Simulation summary

crystal, space group, case, method, remark, formation energy [eV]
GaAlSe3, -, "neutral antisite Al on the Ga sublattice (Al_{Ga}) in a sheet, 60 atoms per supercell, pure elements as reference", r²SCAN+D3(BJ)-ATM, doubtful: it includes the strain energy of another functional's geometry, -0.73
alpha-niobium dioxide, -, "neutral H at an interstitial site (H_{i}), 48-atom cell, O-rich growth conditions", HSE, doubtful: it includes the strain energy of another functional's geometry, 1.24
Y2Ni4ZnAs3, "P-4m2, #115", "neutral As vacancy (V_{As}) (4-fold site), 30 atoms per supercell, pure elements as reference", MACE-MPA-0 (machine-learned potential), -, 2.68
RbLaMo2O8, P4/nnc, "neutral O vacancy, 24-atom cell, from the pure elements", r²SCAN, -, 5.22
Sc4C2SbP, "P-6m2, #187", "neutral Sb interstitial (Sb_{i}), 32 atoms per supercell, pure elements as reference", r²SCAN, -, 1.73
Ti3Hf2C2N3, Imm2, "neutral Hf-on-Ti antisite (site 1 of 3), 50-atom cell, from the pure elements", HSE, doubtful: it includes the strain energy of another functional's geometry, -0.24
Ag3SiTe4, "Pmn2_1, #31", "neutral Te vacancy (V_{Te}) (site 2 of 3), 32 atoms per supercell, pure elements as reference", PET-OMAD-S (machine-learned potential), -, 1.27
Mg9LaRh3, P-1, "neutral Rh-on-Mg antisite (next to 8 Mg and 2 Rh), 26-atom cell, from the pure elements", r²SCAN, -, -0.76
ZrNbTe4, "C2/m, #12", "neutral antisite Zr on the Nb sublattice (Zr_{Nb}), 36 atoms per supercell, pure elements as reference", MACE-MPA-0 (machine-learned potential), doubtful: it includes the strain energy of another functional's geometry, -1.41
CrPd6Sn, "P4/mmm, #123", "neutral Pd vacancy (V_{Pd}) (next to 8 Pd and 4 Sn), 32 atoms per supercell, pure elements as reference", LDA, doubtful: it includes the strain energy of another functional's geometry, 1.38
Ca2ZnGa3Al4, "P-4m2, #115", "neutral Ga vacancy (V_{Ga}) (4-fold site), 30 atoms per supercell, pure elements as reference", MACE-MPA-0 (machine-learned potential), -, 0.72
PbRu2O6, "P-31m, #162", "neutral Kr at an interstitial site (Kr_{i}), 27 atoms per supercell, pure elements as reference", r²SCAN, -, 5.09